Simulation summary

Calculations on the Au(111) (Fm3̄m)/RbNdSe₂(0001) (R3̄m) interface with r²SCAN+rVV10 with HSE06 band edges (remark: this method failed a lab check: a barrier's change between two metals on one substrate; 4f levels left out) yield a Schottky barrier to the conduction band of 2.45 eV and a Schottky barrier to the valence band of 0.0622 eV.